Simulation summary

Si3Ge in the P-4m2 structure with 6.25% substitution of Ge by Zn (7.5×10²⁰ cm⁻³), ordered alloy supercell, periodic charge-neutral doping, pristine r2SCAN lattice constants, SOC not included
functional: LAK on r²SCAN geometries
remark: not checked against measurements
energy shift upon doping of the lowest component of the split valence band maximum: -0.656 eV
Bloch spectral weight of the lowest level of the split VBM: 16 %
change in energy with doping of the next-to-lowest level arising from valence band edge splitting: 0.277 eV
weight of the second-lowest split VBM level in the spectral function: 83 %

4H-SiC:Te (P63mc, 0.781% of C sites, [Te] = 3.8×10²⁰ cm⁻³), periodic dopant array (neutral), hexagonal site, first shell 4 Si, lattice not relaxed for doping (undoped r2SCAN), Cs point group at the site, without SOC
functional: TASK on r²SCAN geometries
remark: not checked against measurements; another form is close in energy, and other methods may prefer it
energy shift upon doping of the lowest component of the split valence band maximum: -0.085 eV
Bloch spectral weight of the lowest level of the split VBM: 28 %
change in energy with doping of the next-to-lowest level arising from valence band edge splitting: 0.053 eV
weight of the second-lowest split VBM level in the spectral function: 41 %
doping-induced shift of the third-lowest level into which the valence band edge splits: 0.273 eV
share of spectral weight in the third-lowest sublevel of the split VBM: 16 %

Br-doped 2H-MoTe2 (P63/mmc) with 1% of Te sites substituted (2.6×10²⁰ cm⁻³), bulk van der Waals crystal, ordered neutral dopants, lattice fixed at undoped-host r2SCAN+rVV10 values, m (Cs) site, without spin-orbit coupling
functional: LAK on r²SCAN+rVV10 geometries
remark: not checked against measurements; another form is close in energy, and other methods may prefer it
doping-induced valence-band-edge shift ΔE_v for the lowest split component (minority spin): -0.104 eV
spectral weight of the lowest-lying minority-spin level derived from the valence-band edge: 10 %
dopant-induced shift ΔE of the second-lowest sublevel of the minority-spin valence-band edge: 0.006 eV
spectral weight of the second-lowest minority-spin level derived from the valence-band edge: 89 %

4H-SiC (P63mc) with Cd on 6.25% of the C sites (3.0×10²¹ cm⁻³), periodic array of neutral dopants, site beside 4 Si (hexagonal), at the undoped r2SCAN lattice, site symmetry 3m, no spin-orbit coupling
functional: HSE06 on r²SCAN geometries
remark: not checked against measurements; the structure may be peculiar to so small a cell; another form is close in energy, and other methods may prefer it
energy shift upon doping of the lowest component of the split valence band maximum: -0.274 eV
Bloch spectral weight of the lowest level of the split VBM: 72 %
change in energy with doping of the next-to-lowest level arising from valence band edge splitting: 4.686 eV
weight of the second-lowest split VBM level in the spectral function: 7 %

bulk BAs (F-43m) in which Mg substitutes for 6.25% of the B (N_Mg = 2.3×10²¹ cm⁻³), without spin-orbit coupling, periodic arrangement of neutral dopant atoms, undoped bulk r2SCAN cell dimensions
functional: HSE06 on r²SCAN geometries
remark: not checked against measurements
energy shift upon doping of the lowest component of the split valence band maximum: -1.213 eV
Bloch spectral weight of the lowest level of the split VBM: 19 %
change in energy with doping of the next-to-lowest level arising from valence band edge splitting: 0.492 eV
weight of the second-lowest split VBM level in the spectral function: 76 %

S-substituted In2O3 (Ia-3, 2.08% of O atoms replaced, dopant density 9.5×10²⁰ cm⁻³), without spin-orbit coupling, periodic arrangement of neutral dopant atoms, undoped bulk r2SCAN cell dimensions
functional: HSE06 on r²SCAN geometries
remark: not checked against measurements
energy shift upon doping of the lowest component of the split valence band maximum: -0.079 eV
Bloch spectral weight of the lowest level of the split VBM: 20 %
change in energy with doping of the next-to-lowest level arising from valence band edge splitting: -0.006 eV
weight of the second-lowest split VBM level in the spectral function: 67 %

heavily Bi-doped diamond (Fd-3m, doping concentration 5.5 × 10²¹ cm⁻³, 3.12% of C lattice sites), without spin-orbit coupling, periodic arrangement of neutral dopant atoms, undoped bulk r2SCAN cell dimensions
functional: LAK on r²SCAN geometries
remark: not checked against measurements; its carriers are neither clearly free nor bound
energy shift upon doping of the lowest component of the split valence band maximum: -1.602 eV
Bloch spectral weight of the lowest level of the split VBM: 26 %
change in energy with doping of the next-to-lowest level arising from valence band edge splitting: 0.635 eV
weight of the second-lowest split VBM level in the spectral function: 63 %

F-43m SiGe host with oxygen incorporated at 3.12% of the germanium lattice positions (7.3×10²⁰ cm⁻³), ordered alloy, periodic array of neutral dopants, at the undoped r2SCAN lattice, site symmetry mm2, no spin-orbit coupling
functional: LAK on r²SCAN geometries
remark: not checked against measurements
energy shift upon doping of the lowest component of the split valence band maximum: -0.180 eV
Bloch spectral weight of the lowest level of the split VBM: 49 %
change in energy with doping of the next-to-lowest level arising from valence band edge splitting: 0.037 eV
weight of the second-lowest split VBM level in the spectral function: 30 %
doping-induced shift of the third-lowest level into which the valence band edge splits: 0.783 eV
share of spectral weight in the third-lowest sublevel of the split VBM: 12 %

AlSb (F-43m) with O on 6.25% of the Sb sites (1.1×10²¹ cm⁻³), periodic array of neutral dopants, at the undoped r2SCAN+rVV10 lattice, site symmetry 3m, no spin-orbit coupling
functional: HSE06 on r²SCAN geometries
remark: not checked against measurements
shift due to doping of the lowest-energy majority-spin level arising from the splitting of the valence band maximum (VBM): -0.215 eV
spectral weight w of the lowest-lying sublevel of the majority-spin valence-band edge: 9 %
shift due to doping of the second-lowest majority-spin level arising from the splitting of the valence band maximum (VBM): -0.081 eV
share of the valence-band-edge spectral weight in its second-lowest split component (majority spin): 50 %
doping shift of level 3 (counted upward in energy) of the split VBM, majority spin: 0.063 eV
spectral weight of the third-lowest level into which the valence band edge splits, majority spin: 17 %

Se-substituted β-Ga2O3 (C2/m, Se on Ga sites, Se/(Se+Ga) = 4.17 at.%, 1.6×10²¹ cm⁻³), charge-neutral periodic doping, site bonded to 4 oxygen atoms, cell fixed to the undoped r2SCAN lattice, dopant site symmetry m, no spin-orbit interaction
functional: LAK on r²SCAN geometries
remark: not checked against measurements; another form is close in energy, and other methods may prefer it
shift due to doping of the lowest-energy majority-spin level arising from the splitting of the valence band maximum (VBM): -0.169 eV
spectral weight w of the lowest-lying sublevel of the majority-spin valence-band edge: 8 %
shift due to doping of the second-lowest majority-spin level arising from the splitting of the valence band maximum (VBM): -0.076 eV
share of the valence-band-edge spectral weight in its second-lowest split component (majority spin): 9 %
doping shift of level 3 (counted upward in energy) of the split VBM, majority spin: 0.026 eV
spectral weight of the third-lowest level into which the valence band edge splits, majority spin: 73 %

MgZnO2 (Pmc21) with Cl on 1.56% of the O sites (6.6×10²⁰ cm⁻³), ordered alloy, periodic array of neutral dopants, site beside 2 Mg and 2 Zn, at the undoped r2SCAN lattice, site symmetry m, no spin-orbit coupling
functional: TASK on r²SCAN geometries
remark: not checked against measurements; another form is close in energy, and other methods may prefer it
energy shift upon doping of the lowest component of the split valence band maximum: -0.050 eV
Bloch spectral weight of the lowest level of the split VBM: 33 %
change in energy with doping of the next-to-lowest level arising from valence band edge splitting: 0.024 eV
weight of the second-lowest split VBM level in the spectral function: 58 %

cubic BN (F-43m) doped with C on 1.56% of the N sites (1.3×10²¹ cm⁻³), periodic doping, neutral charge state, lattice vectors held at pristine r2SCAN values, 3m symmetry at the dopant, SOC off
functional: LAK on r²SCAN geometries
remark: not checked against measurements; another form is close in energy, and other methods may prefer it
doping-induced valence-band-edge shift ΔE_v for the lowest split component (minority spin): -0.635 eV
spectral weight of the lowest-lying minority-spin level derived from the valence-band edge: 8 %
dopant-induced shift ΔE of the second-lowest sublevel of the minority-spin valence-band edge: -0.259 eV
spectral weight of the second-lowest minority-spin level derived from the valence-band edge: 21 %
change in energy on doping of the third-lowest level of the split valence band edge, minority spin: 0.153 eV
percentage spectral weight of the third-lowest split VBM level, minority spin: 58 %